{"formula": "InGaZnO4", "sg": "P2/m", "case": "vacancy of In, Ga and Zn ordered in rows, charge -1, spin 1, on the In site with 6 O at a mean 2.19 Å, about C2h symmetry, nucleus: Ga with 5 O at 1.87 to 2.17 Å, 4.8 Å from the atom with the most spin, mean of 4 alike", "xc": "PBEsol on HSE06 geometries", "remark": "this charge is never the stable one", "e²qQ/h for ⁶⁹Ga [MHz]": 7.36, "net unpaired spin inside the atomic Voronoi polyhedron [electrons]": 0.000}